DFT results

HSE06 hybrid DFT predicts that Mn on Si's site in 4H-SiC (P63mc) (4H polytype, charge +1, spin 1, on the hexagonal site of Si, about C3v symmetry, nucleus: C with 4 Si at 1.87 to 1.90 Å, 3.61 Å from the atom with the most spin, mean of 3 alike) (remark: may be spin-contaminated) has an A(¹³C) principal value (smallest in magnitude) of -0.02 MHz, a ¹³C hyperfine tensor eigenvalue with the second-largest absolute value of 0.13 MHz, an A(¹³C) principal value (largest in magnitude) of 1.75 MHz and a core spin-polarisation contribution to the ¹³C Fermi contact term of 0.05 MHz.

HSE06 hybrid DFT gives interstitial C next to interstitial C in C (Fd-3m) (charge +1, spin 1/2, about C2h symmetry, nucleus: C with 4 C at 1.33 to 1.54 Å, 1.33 Å from the atom with the most spin, mean of 4 alike) an A(¹³C) principal value (smallest in magnitude) of -6.78 MHz, a ¹³C hyperfine tensor eigenvalue with the second-largest absolute value of -11.0 MHz, an A(¹³C) principal value (largest in magnitude) of -15.4 MHz and a core spin-polarisation contribution to the ¹³C Fermi contact term of -0.50 MHz.